First-principles data

Formula, Symmetry, Case, Theory, Remark, Result
HgPdF6, "R-3, rhombohedral", -, r2SCAN+rVV10, -, electron effective mass m* 3.03 mₑ
SnZnLiNaSe4, "Pc, monoclinic", -, r2SCAN, -, volume 27 Å3/atom
Heusler ScPd2In, Fm-3m, -, LAK, -, computed Eg 0.0 eV
Ru3LuB, "Pm-3m, cubic", -, HISS+SOC, -, computed Eg 0.0 eV
AlGa2Mn3, "Cmmm, orthorhombic", +1.5% shear deformation between [010] and [001], HSE06, doubtful, strain energy 0.481 meV per atom; shearing stress (τ) 0.625 GPa
VSe, "P6_3/mmc, hexagonal", -, PBEsol+DMFT, not the ground state, computed Eg 0.7 eV
Bi3Sn2Au6Sb, "Amm2, orthorhombic", -, MACE-MPA-0 (machine-learned potential), -, bulk elastic modulus 64 GPa
Rh2ZnMgN2, "P4/mmm, tetragonal", -, r2SCAN, -, mean density of states in a window of roughly ±0.2 eV centred on EF 0.637 states/eV per atom; G_VRH 66.41 GPa; polycrystalline Young's modulus (Hill) 176.4 GPa; elastic tensor component C11 203.4 GPa; elastic tensor component C12 94.97 GPa; elastic tensor component C13 136.5 GPa
Zn2SrBaSiGe, "P3m1, trigonal", -, PBEsol, without LO-TO splitting, highest optical phonon frequency at Γ 271 1/cm
PtCuF6, "R-3, rhombohedral", -, PET-OMat-S (machine-learned potential), without LO-TO splitting, highest optical phonon frequency at Γ 532 1/cm
AlMnH6, "R-3, rhombohedral", -, HSE03, doubtful: it relaxed to a cell whose proportions differ from the given one's by over 8%, volume 10 Å3/atom
PtZrSTeSe2, "Cm, monoclinic", -, HSE06+D3(BJ), doubtful: it includes the strain energy of another functional's geometry, formation energy from the elements -0.9 eV/atom